DFT results

compound; system; functional; remark; result
clean GaP(001)-2×4 with mixed dimers; "reaction Si2H6(g) → SiH3* + SiH3* (dissociative adsorption; SiH3 goes to the Ga atom and SiH3 to the P atom) at the two atoms of one dimer (bare Ga and bare P), 2.36 nm² cell"; HSE06-D3(BJ)//r2SCAN+rVV10; "its k-points omit Γ, so the gap may be too wide; the path's product lies well above the lowest"; calculated E_LUMO − E_HOMO of the thin slab with the products on the surface (surface states counted) 1.91 eV
amorphous indium gallium zinc oxide with an atomic ratio of In:Ga:Zn = 2:3:1; Ga atom (bonded to 5 O at 1.86 to 2.02 Å), defect-free quenched configuration #4; r2SCAN with semicore states; "such values missed their lab check; a learned potential made the glass"; ⁷¹Ga quadrupolar coupling constant C_Q 9.3 MHz
scission of surface-bound CCHC(CC)CC into surface-bound CCHCCC and C2 on the Al/Ru termination of RuAl(110); -; harmonic transition-state theory on rev-vdW-DF2; this method missed its lab check on barriers; "log10(kf/s⁻¹) at 200 °C 1.3; log10(kf/s⁻¹) at 300 °C 3.4; log10(kf/s⁻¹) at 400 °C 4.9; log10 of the backward rate constant in site⁻¹ s⁻¹ at 300 °C and unit coverages 4.9"
Ga vacancy near the SiO₂/GaN interface, polar faces; 3.9 Å deep in GaN from interface 2, the N-polar (0001̄) face of GaN in contact with SiO₂, 4-fold N coordinated; r2SCAN meta-GGA; "one site in one model; a metastable level in HSE06; the defect moves or rebonds away from this site; the same calculation in HSE06 missed its lab check"; trap energy ET − EV for the +1/0 transition, with respect to the GaN valence band 0.07 eV
amorphous In-Ga-O with In:Ga = 1:2; "O atom (of those within 4 Å) whose 1s level changes most at an O vacancy holding one H (charge -1; with two electrons trapped on metals)"; HSE06 on r2SCAN geometries; "such values missed their lab check; a learned potential made the glass; some sites may ionize in a larger cell; some sites aren't minima in HSE06; some sites include a lasting rearrangement of the glass; most sites are probably less stable than at charge +1"; "mean magnitude of the ¹⁷O quadrupolar coupling constant C_Q over the 3 sites coordinated by 2 In and 2 Ga 3.14 MHz; mean magnitude of the ¹⁷O quadrupolar coupling constant C_Q over the 8 sites coordinated by 1 In and 2 Ga 5.10 MHz"
m-HfO₂; N–Ti defect pair (N_O–Ti_Hf), charge +3, on the O site with 3 Hf at 2.04 to 2.14 Å, atom: N with 2 O at 1.44 to 1.46 Å, 1 Ti at 1.99 Å and 2 Hf at 2.47 to 2.81 Å, part of the defect; PBEsol ΔSCF on r2SCAN geometries; such values missed their lab check; N 1s core-level shift with respect to N_O in the -1 charge state 6.40 eV
dried a-SiO₂ with strained, exposed Si atoms and 1.4 free OH groups per nm²; Si atom (bonded to 2 H and 2 N) of intact adsorbed SiH2(NHtBu)2, surface coverage 0.69 nm⁻²; HSE06 ΔSCF on r2SCAN+rVV10 geometries; "not checked against measurements; one small patch, and a learned potential made the glass; the surface is metastable, as it has a lower form"; core-level Si 2p3/2 binding-energy shift (relative to Si bonded to 2 H and 2 N in gaseous SiH2(NHtBu)2) 1.57 eV
Hf/o-HfO₂/Hf stack in short circuit ((001)-oriented Pca2_1 film, (0001)-oriented metal); single-domain film of 8 cation planes, atomically sharp contacts to hcp hafnium strained to match it, polarization with respect to the cubic fluorite phase; LDA on r2SCAN+rVV10 geometries; "the same calculation in r2SCAN+rVV10 missed its lab check; the electrode is strained by up to 5.6%; includes any change in the interface's bonding"; change in electron barrier height on polarisation reversal (pointing away from the electrode minus towards it) -0.60 eV